First-principles data

| compound | system | functional | remark | result |
|---|---|---|---|---|
| single Ru adatom on a (1×1) Pt bilayer on Ru(0001) | - | r2SCAN+rVV10 | not checked against measurements; the adatom is metastable, as it's lower once it enters or rearranges the surface; the added element's arrangement is assumed | lowest-barrier direction's hop activation energy 0.172 eV |
| gas-phase proton-transfer reaction IrCl(CO)3 + HCOOH → Ir(HCOO)(CO)3 + HCl | - | ωB97X-D3(BJ) | - | reaction entropy change ΔS at 298 K and a pressure of 1 bar -26.1 J/(mol K); ZPE contribution to the enthalpy of reaction -10.9 kJ/mol |
| zinc blende BP | chlorine-on-phosphorus substitution, +2 charge state, 1 × 10²⁰ defects per cm³, excluding phonon scattering by free carriers | HSE06 (partly with r2SCAN force constants) + T-matrix and Boltzmann transport | the same calculation in r2SCAN missed its lab check on dopants that give free carriers; from a small supercell, whose images affect the defect strongly | phonon thermal conductivity at room temperature with the defect's mass mismatch but unchanged force constants 515 W/(m K); lattice thermal conductivity κ_L at room temperature including only the force-constant perturbation of the defect 193 W/(m K) |
| TiN(111) having a complete layer of O at the next N positions with H on one O in three, as against amorphous HfO2 with 6.7 OH/nm² | initial uptake of tetrakis(dimethylamido)hafnium after the inhibitor bis(dimethylamino)dimethylsilane (100 Pa; a full layer wherever it stays), 10 Pa precursor partial pressure | transition-state theory on optB88-vdW//r2SCAN+rVV10 (no better than guessing on published processes) | r2SCAN+rVV10 missed its lab check on sticking probabilities; first steps on ideal surfaces, not a film's selectivity; one patch of a glass that a learned potential made; the limits are for a further step that takes 1 s or no time; this approach missed its lab check on selectivity; uptake on HfO2 is rough; uptake on oxidised TiN is rough | lower end of the estimated range of log10 of the oxidised TiN versus HfO2 uptake-rate ratio at 150 °C 7.1; lower end of the estimated range of log10 of the oxidised TiN versus HfO2 uptake-rate ratio at 250 °C 7.9; lower end of the estimated range of log10 of the oxidised TiN versus HfO2 uptake-rate ratio at 350 °C 8.4; upper limit of log10 of the uptake rate on oxidised TiN over that on HfO2 at 150 °C 14.0; upper limit of log10 of the uptake rate on oxidised TiN over that on HfO2 at 250 °C 13.6; upper limit of log10 of the uptake rate on oxidised TiN over that on HfO2 at 350 °C 13.3 |
| thermal ALD of NiAl on Al/Ni-terminated NiAl(110) from Ni(iPr-dad)2, then Al(CH3)3, then H2 | doses: 10 Pa for 2 s then 100 Pa for 10 s then 100 Pa for 10 s, with 5 s purges, iPr-dad: 1,4-diisopropyl-1,4-diazabutadiene | a mean-field microkinetic model on RPBE//rev-vdW-DF2 (worse than guessing on published processes) | this model missed its lab check; the model has no sink for the precursor's carbon, so any that stays limits growth; no growth of NiAl; that may be false, as this functional puts deposition too far uphill | net number of Al atoms deposited per unit area per cycle at 100 °C 0.00 atoms/nm²; net number of Ni atoms deposited per unit area per cycle at 100 °C 0.00 atoms/nm² |
| gaseous MoF3 | name: molybdenum trifluoride | CCSD(T)//ωB97X-D3(BJ) | not checked against measurements; a ground state's spin is unsure | adiabatic electron affinity (AEA) 1.28 eV; anion VDE 2.33 eV |
| Σ3 (111)[1-10] symmetric tilt grain boundary in bcc W | - | r2SCAN meta-GGA | - | smallest distance between two W atoms 2.49 Å |
| amorphous In-Ga-Zn oxide (In:Ga:Zn = 1:3:6) | Ga atom (bonded to 4 O; 2.98 Å from the defect) at an O vacancy holding two H (charge +2; as one H on metal and a hydroxyl; the missing O was bonded to 1 Ga and 3 Zn; nearest metals Ga at 1.8 Å, Zn at 2.1 Å, Zn at 2.3 Å, Zn at 2.8 Å and Zn at 3.3 Å) | r2SCAN meta-GGA | such values missed their lab check; a learned potential made the glass; the structure isn't a minimum in HSE06 | ⁷¹Ga C_Q 11.4 MHz; asymmetry η_Q of the quadrupole coupling tensor 0.45 |
| wurtzite CoO(0001) with 5.7 bridging OH per nm² (a model of native cobalt oxide) | reaction O-H* + Ru(EtCp)2 → O-Ru(EtCp)* + EtCpH (Ru(EtCp)2 = bis(ethylcyclopentadienyl)ruthenium) at a full inhibitor layer of acetylacetone (enol) (bound by Hacac + OH* → C5H7O2* + H2O; 2.8 per nm²), cell footprint 1.40 nm² | r2SCAN+rVV10 | not checked against measurements; a higher saddle may lie on the way; an unconfirmed saddle; other bonds change too | ΔE‡ relative to the separated reactants 3.49 eV; activation energy E_a referenced to the adsorbed state 4.29 eV; shift of the transition-state energy by the inhibitor, inhibited less uninhibited surface, each at its best site 2.65 eV |
| reaction Ir(C2H4)2Cp(g) + 5/4 CH3OH(g) → Ir(s) + 9/2 C2H4(g) + 5/4 CO(g) | - | CCSD(T) with measured sublimation enthalpies | - | ΔH_298K for the reaction 1.38 eV |
| Na single atom on a free-standing 1H-MoTe2 monolayer with a single O-for-Te substitution in the top Te layer | at the first-order saddle point of the penetration path | r2SCAN+rVV10 | a lower path may be missing | height above the mid-plane of the sheet -1.28 Å; Na Bader charge 0.77 e; atomic moment of sodium by Hirshfeld analysis 0.01 μ_B; M_tot 1 μ_B; minimum Na–Te distance 2.57 Å; minimum Na–Mo distance 2.80 Å |
| low-density amorphous InGaZnO4 (4.75 g/cm³) | O atom (bonded to 1 In and 2 Zn; 2.79 Å from the defect) at an O vacancy (charge 0; the missing O was bonded to 2 Ga and 1 Zn; nearest metals Ga at 2.1 Å, Ga at 2.4 Å, Zn at 2.6 Å, In at 3.6 Å and In at 3.6 Å) | HSE06 on r2SCAN geometries | such values missed their lab check; a learned potential made the glass | ¹⁷O quadrupole coupling C_Q (eQV_zz/h) 5.30 MHz |
| bare Mo(110) surface versus an amorphous Si3N4 surface with 4.3 NH2 per nm² and 4.3 NH per nm² | initial uptake of bis(cyclopentadienyl)dihydridomolybdenum with no inhibitor, 10 Pa precursor partial pressure | transition-state theory on optB88-vdW//r2SCAN+rVV10 (no better than guessing on published processes) | r2SCAN+rVV10 missed its lab check on sticking probabilities; first steps on ideal surfaces, not a film's selectivity; one patch of a glass that a learned potential made; the slab has a lower form; this approach missed its lab check on selectivity; uptake on Mo(110) may be too high | lg of the substrate-to-substrate uptake rate ratio, Mo(110) divided by Si3N4, T = 150 °C 18.5; lg of the substrate-to-substrate uptake rate ratio, Mo(110) divided by Si3N4, T = 250 °C 16.1; lg of the substrate-to-substrate uptake rate ratio, Mo(110) divided by Si3N4, T = 350 °C 14.3 |
| non-crystalline In–Ga–Zn oxide with [In]:[Ga]:[Zn] = 4:1:1 | O atom (bonded to 4 In; 3.44 Å from the defect) at an O vacancy holding two H (charge 0; as two H on metals; the missing O was bonded to 3 In and 1 Ga; nearest metals In at 2.2 Å, In at 2.2 Å, In at 2.2 Å, Ga at 2.3 Å and In at 3.1 Å) | LAK on r2SCAN geometries | such values missed their lab check; a learned potential made the glass | ¹⁷O quadrupole coupling C_Q (eQV_zz/h) 2.48 MHz |
| hydroxylated (101) surface of α-cristobalite SiO2, 4.9 OH nm⁻², all single silanols | reaction O-SiMe3* + WF6 → O-WF5* + SiMe3F (inhibitor's displacement; following O-H* + SiMe3(NMe2) → O-SiMe3* + HNMe2; the grafted Si is bonded to one O of the surface), cell cross-section 1.63 nm² parallel to the surface | transition-state theory on HSE06-D3(BJ)//r2SCAN+rVV10 | not checked against measurements; a higher saddle may lie on the way | log10 r (r in s⁻¹ per free site), from the gas phase at 1 Torr and 100 °C -22.8; log10 r (r in s⁻¹ per free site), from the gas phase at 1 Torr and 200 °C -18.2; log10 r (r in s⁻¹ per free site), from the gas phase at 1 Torr and 300 °C -15.2; log10 r (r in s⁻¹ per free site), from the gas phase at 1 Torr and 400 °C -13.0; lg(k/s⁻¹), adsorbed state → TS, at 100 °C -17.4; lg(k/s⁻¹), adsorbed state → TS, at 200 °C -11.7 |
| amorphous HfO2 with 6.7 OH groups/nm² | surface Hf atom (bonded to 6 O, and to O of the adsorbate; 3.3 Å below the adsorbate-free surface's top heavy atom; one of 2 alike) beside intact adsorbed hexafluoroacetylacetone (enol), adsorbed at a surface density of 0.84 × 10¹⁴ per cm² | r2SCAN+rVV10 | one small patch, and a learned potential made the glass; at best metastable, as a reacted form is lower; a bond of the surface opens | shortest Hf-O bond distance 1.97 Å; longest Hf–O bond length 2.30 Å; surface–adsorbate Hf–O bond length 2.39 Å |